Task: estimate the RPA@r2SCAN result for Mo₄Ta [R3̄m].
Answer: heat of formation -0.11 eV/atom

Task: estimate the HSE06 result for AgPtZrMg [F4̄3m] (remark: doubtful: it includes the strain energy of another functional's geometry).
Answer: heat of formation -0.63 eV/atom